DFT results

According to r2SCAN+rVV10, SrAu<sub>2</sub>SiTe<sub>4</sub> (space group I222, no. 23) has a hole mass (along c) of 0.21 m_e, a hole mass (along b) of 0.39 m_e and a hole mass (along a) of 2.0 m_e.

At the r2SCAN level, Pm<sub>2</sub>ScRhO<sub>6</sub> (space group P2<sub>1</sub>/c, no. 14) shows a hole mass (at 23° from [101]) of 3.5 m_e, a hole mass (along b) of 3.5 m_e and a hole mass (at 12° from [10−1]) of 4.3 m_e.

According to r2SCAN, Li<sub>3</sub>RhF<sub>6</sub> (space group R-3, no. 148) has a hole mass (in the ab plane) of 23 m_e and a hole mass (along c) of 23 m_e.

At the r2SCAN+rVV10 level, C<sub>20</sub>H<sub>14</sub>N<sub>4</sub> (space group P-1, no. 2) shows a hole mass (at 8° from c) of 1.8 m_e, a hole mass (at 8° from the normal to the bc plane) of 6.4 m_e and a hole mass (at 4° from b) of 10 m_e.

At the r2SCAN level, Sr<sub>2</sub>SF<sub>2</sub> (space group P-3m1, no. 164) shows a hole mass (in the ab plane) of 1.7 m_e.

At the r2SCAN+rVV10 level, Cs2BaUSe4 (space group P2/m) shows a hole mass (along b) of 0.81 m_e and a hole mass (at 3° from the normal to the bc plane) of 15 m_e.

According to r2SCAN, BiGa2IrO8 (space group Cmmm) has a hole mass (along a) of 2.2 m_e and a hole mass (along b) of 10 m_e.

At the r2SCAN level, CeAg2ZnF8 (space group P-1) shows a hole mass (at 26° from [011]) of 9.7 m_e and a hole mass (at 3° from the normal to the bc plane) of 16 m_e.

At the r2SCAN+rVV10 level, Rb<sub>3</sub>Na<sub>3</sub>CaBr<sub>8</sub> (space group R-3m, no. 166) shows a hole mass (in the ab plane) of 2.9 m_e and a hole mass (along c) of 7.2 m_e.

According to r2SCAN, CeCdV2O8 (space group I-4m2) has a hole mass (in the ab plane) of 4.0 m_e and a hole mass (along c) of 7.5 m_e.

At the r2SCAN+rVV10 level, InAlS<sub>3</sub> (space group P2<sub>1</sub>/m, no. 11) shows a hole mass (at 3° from c) of 0.91 m_e, a hole mass (along b) of 3.4 m_e and a hole mass (at 3° from the normal to the bc plane) of 4.8 m_e.

According to r2SCAN+rVV10, Dy4Te3S4 (space group C2/m) has a hole mass (at 27° from c) of 0.45 m_e, a hole mass (at 27° from the normal to the bc plane) of 0.70 m_e and a hole mass (along b) of 1.9 m_e.